DFT results

| compound | symmetry | case | functional | remark | result |
|---|---|---|---|---|---|
| CuZnSTe | #160 | - | MACE-MPA-0 (machine-learned potential) | without LO-TO splitting | highest zone-center phonon frequency 266 cm-1 |
| BaPd5 | P6/mmm | +4.5% shear strain between [11-20] and [1-100] | optB88-vdW | - | calculated band gap 0.00 eV |